Calculations on CuAlBr4 in P-42c, No. 112 (at 300 K) with r2SCAN+rVV10 yield a phonon frequency below which 50% of the heat is carried of 26 1/cm and a phonon frequency below which 90% of the heat is carried of 55 1/cm. Calculations on In2AlP3 in I-4m2, No. 119 (at 600 K) with DFT-r2SCAN yield a phonon frequency below which 50% of the heat is carried of 45 1/cm and a phonon frequency below which 90% of the heat is carried of 136 1/cm. Calculations on Ba2TiSe4 in P2_1/m, No. 11 (at 600 K) with r2SCAN+rVV10 yield a phonon frequency below which 50% of the heat is carried of 27 1/cm and a phonon frequency below which 90% of the heat is carried of 104 1/cm. Calculations on periclase (MgO) (at 300 K) with DFT-r2SCAN yield a phonon frequency below which 50% of the heat is carried of 216 1/cm and a phonon frequency below which 90% of the heat is carried of 401 1/cm. Calculations on BaZn(SO4)2 in P-3, No. 147 (at 300 K) with DFT-r2SCAN yield a phonon frequency below which 50% of the heat is carried of 55 1/cm and a phonon frequency below which 90% of the heat is carried of 164 1/cm. Calculations on Li16Ta2ON8 in R-3, No. 148 (at 300 K) with DFT-r2SCAN yield a phonon frequency below which 50% of the heat is carried of 65 1/cm and a phonon frequency below which 90% of the heat is carried of 132 1/cm. Calculations on Sr2CuO2Br in R-3m, No. 166 (at 600 K) with DFT-r2SCAN yield a phonon frequency below which 50% of the heat is carried of 59 1/cm and a phonon frequency below which 90% of the heat is carried of 118 1/cm. Calculations on Ca2LaTaN4 in Pmn2_1, No. 31 (at 300 K) with DFT-r2SCAN yield a phonon frequency below which 50% of the heat is carried of 49 1/cm and a phonon frequency below which 90% of the heat is carried of 145 1/cm.